DFT results

Compound  Symmetry  Theory  Remark  Result
YMn2B2  I4/mmm  hybrid DFT (HSE06)  doubtful: it includes the strain energy of another functional's geometry  enthalpy of formation 0.08 eV/atom
Cs6AgAuO2  P-6m2  hybrid DFT (HSE06)  -  calculated smallest direct gap 2.299 eV